antipolar ZrO2 (orthorhombic, Pbca, No. 61) with site occupancies of 3.12% V (cation) and 1.56% N (anion), zero pressure, one Zr31VO63N SQS by r²SCAN+rVV10 (remark: not checked against measurements) => shortest edge of the pseudocubic cell 5.021 Å, middle edge of the pseudocubic cell 5.076 Å, longest edge of the pseudocubic cell 5.253 Å
Ge-doped antipolar orthorhombic Pbca Hf0.25Zr0.75O2 with 3.12% of the cation sites occupied by Ge, zero pressure, one Zr24Hf7GeO64 SQS by r²SCAN+rVV10 (remark: not checked against measurements) => shortest edge of the pseudocubic cell 5.018 Å, middle edge of the pseudocubic cell 5.067 Å, longest edge of the pseudocubic cell 5.237 Å
Al/Gd co-doped HfO2 (6.25/6.25 cat.%, antipolar o-phase, Pbca) with 3.12% of its O sites vacant for charge balance, zero pressure, one Hf28Al2Gd2O62 SQS by DFT-LDA (remark: not checked against measurements) => shortest edge of the pseudocubic cell 4.977 Å, middle edge of the pseudocubic cell 5.011 Å, longest edge of the pseudocubic cell 5.150 Å
tetragonal ZrO2 in P42/nmc with La at 6.25% and Sc at 6.25% of the cation sites and O vacancies at 3.12% of the O sites for charge neutrality, zero pressure, one Zr28La2Sc2O62 SQS by r²SCAN (remark: not checked against measurements; the tetragonal cell is distorted, and is tetragonal only on average) => shortest edge of the pseudocubic cell 5.133 Å, middle edge of the pseudocubic cell 5.134 Å, longest edge of the pseudocubic cell 5.200 Å